Computed values

compound & case & theory & remark & result \\
\hline
reaction NiCp(NO)* → Ni(cyclo[CCHCHCHCH])(NO)* + H* on Ni/Si-terminated NiSi(111) precovered with 4.3 I per nm² & A = 1.16 nm² & optB88-vdW//rev-vdW-DF2 & the same calculation in rev-vdW-DF2 missed its lab check on clean surfaces' barriers; the layer rearranges into a higher form than its reference, and a lower one may exist; the barrier may be too high, as the path starts above the reactants' lowest state & activation energy from the adsorbed reactant 2.22 eV \\
the reaction Al(CH3)Cl* → AlCl* + CH3* on Rh(100) & - & optB88-vdW//rev-vdW-DF2 & the same calculation in rev-vdW-DF2 missed its lab check; the saddle is mainly another motion than the bond's breaking & activation energy from the adsorbed reactant 0.26 eV \\
CC(CF₃)O* dissociation into CF₃CO* and C* on Ir(100) & - & RPBE//rev-vdW-DF2 & - & activation energy from the adsorbed reactant 0.83 eV \\
dissociation of adsorbed COOH into adsorbed CO and OH on the (101) surface of θ-CuAl₂, Al/Cu-terminated & - & optB88-vdW//rev-vdW-DF2 & the same calculation in rev-vdW-DF2 missed its lab check; the saddle is mainly another motion than the bond's breaking & activation energy from the adsorbed reactant 0.64 eV \\
reaction Co(acac)3* → Co(CH3C(O)CHC(CH2)O)(acac)2* + H* on Si-terminated CoSi2(111) precovered with 4.0 I per nm² & 1.49 nm² cell, acac: acetylacetonate & RPBE//rev-vdW-DF2 & the reactant is unbound in this method, so this means little & activation energy from the adsorbed reactant 1.99 eV \\
the reaction Ru(CH2CHCHCH2)(PhEt)* → Ru(PhEt)* + CH2CHCHCH2* on Ru(0001) precovered with 0.6 PhEt per nm² & 1.59 nm² cell, PhEt: ethylbenzene & rev-vdW-DF2 & this method missed its lab check on clean surfaces' barriers; a bond is so stretched that an adsorbate may be little more than its pieces; the barrier may be far too high, as the path may not begin at the reactant's lowest pose; DFT didn't follow the whole path & activation energy from the adsorbed reactant 0.82 eV \\
the reaction Hf(NH)F4* → HfF4* + NH* on Hf/N-terminated HfN(100) & - & optB88-vdW//rev-vdW-DF2 & the same calculation in rev-vdW-DF2 missed its lab check & activation energy from the adsorbed reactant 2.34 eV \\
CH₃CH₂CH₃* → CH₃CHCH₃* + H* on Al/Cu-terminated η2-CuAl(001) (axes b < c < a) & - & rev-vdW-DF2 & this method missed its lab check & activation energy from the adsorbed reactant 1.29 eV; ETS − E(gas-phase reactant) 0.99 eV \\
CH₂CHNH₂* → CHCHNH₂* + H* on the Al-terminated NiAl(100) surface & - & rev-vdW-DF2 & this method missed its lab check & activation energy from the adsorbed reactant 1.30 eV; ETS − E(gas-phase reactant) -1.29 eV \\
the reaction Si2H6* → 2 SiH3* on Si-terminated NbSi2(10-12) precovered with 6.5 Br per nm² & 1.53 nm² cell & rev-vdW-DF2 & this method missed its lab check on clean surfaces' barriers; the surface itself rearranges; an adsorbed state may be short-lived; the layer rearranges into a higher form than its reference, and a lower one may exist; only an estimate, as no saddle converged & activation energy from the adsorbed reactant 1.60 eV \\
reaction MoCp2* → Mo(Cp)* + (Cp)* on Si-terminated Mo5Si3(110) & - & RPBE//rev-vdW-DF2 & the barrier may be far too high, as the path may not begin at the reactant's lowest pose; the saddle is mainly another motion than the bond's breaking & activation energy from the adsorbed reactant 1.25 eV \\
reaction ScBr* → Sc* + Br* on Sc/Si-terminated ScSi(010) (axes c < a < b) & - & optB88-vdW//rev-vdW-DF2 & the same calculation in rev-vdW-DF2 missed its lab check & activation energy from the adsorbed reactant 0.58 eV \\
the reaction Ta(CO)2* → Ta(CO)* + CO* on N-terminated ε-TaN(10-11) & - & rev-vdW-DF2 & this method missed its lab check & activation energy from the adsorbed reactant 0.84 eV \\
dissociation of adsorbed CH₃NH₂ into adsorbed CH₃NH and H on Pt(111) & - & rev-vdW-DF2 & this method missed its lab check & activation energy from the adsorbed reactant 1.32 eV; ETS − E(gas-phase reactant) -0.12 eV \\
CH₃CH₂CH₂* → CH₃CH₂CH* + H* step on Al-terminated D0₂₃-ZrAl₃(110) & - & RPBE//rev-vdW-DF2 & - & activation energy from the adsorbed reactant 1.41 eV \\
reaction Ru(acac)3* → Ru(CH3C(O)CC(CH3)O)(acac)2* + H* on Al-terminated RuAl(100) precovered with 11.2 H per nm² & 1.61 nm² cell, acac: acetylacetonate & optB88-vdW//rev-vdW-DF2 & the same calculation in rev-vdW-DF2 missed its lab check on clean surfaces' barriers; the barrier may be far too high, as the path may not begin at the reactant's lowest pose & activation energy from the adsorbed reactant 2.56 eV \\
the reaction SiBrI3* → SiI3* + Br* on Mo/Si-terminated tetragonal MoSi2(110) & - & RPBE//rev-vdW-DF2 & the barrier may be too low, as DFT didn't follow the whole path & activation energy from the adsorbed reactant 0.33 eV; ETS − E(gas-phase reactant) -1.12 eV \\
HCO(ads) → CH(ads) + O(ads) on Mo(110) at an O precoverage of 10.7 nm⁻² & A = 1.12 nm² & RPBE//rev-vdW-DF2 & the layer has a lower arrangement that the search missed & activation energy from the adsorbed reactant 0.65 eV; ETS − E(separately adsorbed products) 1.93 eV; coverage-induced shift of the transition-state energy from its clean-surface value, both relative to the gas phase 0.83 eV \\
SiH₃N(CH₃)₂_ad → N(CH₃)₂_ad + SiH₃_ad on Cl-precovered Mo₃Si(110) (Si-term., 8.9 Cl_ad/nm²) & A = 1.35 nm² & RPBE//rev-vdW-DF2 & the surface itself rearranges; the layer rearranges into a higher form than its reference, and a lower one may exist; the reactant is unbound in this method, so this means little & activation energy from the adsorbed reactant 4.42 eV \\
dissociation of adsorbed AlH(N(CH₃)₂) into adsorbed AlH and adsorbed N(CH₃)₂ on Al-terminated Ni₂Al₃(101̄1) & - & RPBE//rev-vdW-DF2 & - & activation energy from the adsorbed reactant 0.62 eV \\
the reaction WOF4* → WF4* + O* on Si-terminated tetragonal WSi2(112) precovered with 5.6 I per nm² & 1.24 nm² cell & optB88-vdW//rev-vdW-DF2 & the same calculation in rev-vdW-DF2 missed its lab check on clean surfaces' barriers; the surface itself rearranges; the layer has a lower arrangement that the search missed; the layer rearranges into a higher form than its reference, and a lower one may exist; may include a further rebuilding of the surface; DFT didn't follow the whole path & activation energy from the adsorbed reactant 2.50 eV \\
the reaction SiH2Cl2* → SiHCl2* + H* on Ni-terminated δ-Ni2Si(100) (axes b < a < c) precovered with 5.7 CO per nm² & 1.05 nm² cell & RPBE//rev-vdW-DF2 & the layer rearranges into a higher form than its reference, and a lower one may exist; an adsorbed state may be short-lived & activation energy from the adsorbed reactant 0.06 eV \\